compound & symmetry & case & method & remark & result \\
\hline
PtNi2 & C2/m & (010) surface, 3.7 Å film & DFT-PBEsol & - & surface energy 2.4 J/m2 \\
Bi$_{3}$SbS$_{2}$Te$_{4}$ & Pm & nanosheet, 1-layer-thick film & HSE06+D3 & - & calculated smallest direct gap 1.448 eV \\
Al$_{3}$Au$_{3}$SeS$_{5}$ & Cm & - & HISS & - & calculated band gap 2.7 eV \\
HfTeSe4 & - & S substituting for Se (next to 2 Hf and 1 Te) in a sheet, 1 in 24 & DFT-r2SCAN & - & ionization energy 5.8 eV \\
(100)-oriented PdBaO$_{3}$ surface & C2/m & 14.6 Å thick layer & DFT-HSE06 & - & calculated smallest direct gap 3.471 eV \\
GeNb$_{2}$SiSb$_{2}$ & P$\bar{4}$m2 & neutral Nb$_{Sb}$, supercell size: 24 atoms & DFT-HSE06 & - & density of states within about 0.4 eV of the Fermi level 0.231 states/eV per atom \\
AlGa$_{5}$N$_{3}$P$_{3}$ & Cm & - & DFT-PBEsol & - & density of states within about 0.4 eV of the Fermi level 0.028 states/eV per atom \\
(100)-oriented InAg$_{2}$Au$_{3}$ surface & Pmmn & 4.8 Å thick layer & r²SCAN+SOC & - & calculated band gap 0.0 eV \\
(100)-oriented ZnNbTi$_{2}$ surface & I4/mmm & 5.9 Å thick layer & r²SCAN+SOC & - & surface energy 2.0 J/m2 \\
Zn$_{2}$Hg$_{3}$SeTe$_{4}$ & Imm2 & neutral Se$_{Te}$ (site 4 of 4), supercell size: 30 atoms & DFT-HSE06 & - & calculated widest gap near the Fermi level 0.485 eV; calculated gap between filled and empty levels 0.485 eV \\
InPdPtY & P6$_{3}$mc & neutral Pd$_{i}$, 32-atom supercell, referenced to the pure elements & DFT-HSE06 & doubtful: it includes the strain energy of another functional's geometry & formation energy -0.4 eV \\
hafnon (hafnium silicate) & - & Na$_{Hf}$, 25% Na doping & AM05 & - & net spin moment of the cell 2.992 μB; largest spin moment on one atom 0.383 μB \\
Cu$_{4}$GdYb & I$\bar{4}$m2 & - & DFT-r2SCAN & - & volume 16 Å³/atom \\
In$_{3}$Rh$_{2}$La$_{3}$ & C2/m & - & DFT-HSE06 & - & density of states within about 0.2 eV of the Fermi level 0.401 states/eV per atom \\
Pt$_{4}$TaHf$_{3}$Si$_{4}$ & Pm & - & DFT-PBEsol & - & density of states within about 0.4 eV of the Fermi level 0.379 states/eV per atom; energy of mixing from HfPtSi and TaPtSi in the Pnma structure 3.487 meV/atom \\
Sc5AgSe4S4 & Imm2 & - & N12 & - & hole mass (harmonic mean over directions) 1.093 m_e; energy of mixing from Sc5AgS8 and Sc5AgSe8 in the F-43m structure 4.290 meV/atom \\
Zn5SSe2Te2 & I-4m2 & - & PET-OMAD-S (machine-learned potential) & - & bulk modulus 58 GPa \\
Ta4SnC2As & P-6m2 & - & DFT-HSE06 & doubtful: it includes the strain energy of another functional's geometry & formation energy -0.6 eV/atom \\
Sn$_{3}$Ge$_{5}$Se$_{5}$Te$_{3}$ & Cm & neutral V$_{Se}$ (site 1 of 4), 32-atom supercell, referenced to the pure elements & rVV10 & - & formation energy 2.1 eV \\
AgAu$_{2}$SrGe & - & (010)-oriented slab, film thickness ca. 9 Å, Miller indices {100} referred to the underlying tetragonal lattice & DFT-HSE06 & - & density of states within about 0.2 eV of the Fermi level 0.352 states/eV per atom \\
Pd$_{8}$SbP$_{2}$ & C2/m & - & HSEsol & - & density of states within about 0.4 eV of the Fermi level 0.291 states/eV per atom \\
LuScO$_{3}$ (lutetium scandate) & P6$_{3}$/mmc & - & vdW-DF-cx & doubtful: it includes the strain energy of another functional's geometry & formation energy -3.7 eV/atom \\
ZrS$_{3}$ (zirconium trisulfide) & - & nanosheet & vdW-DF2 & - & ionization energy 6.4 eV \\
(010)-oriented Bi$_{3}$SbTe$_{2}$ surface & C2/c & 20.9 Å thick layer & vdW-DF-cx & - & calculated band gap 0.0 eV \\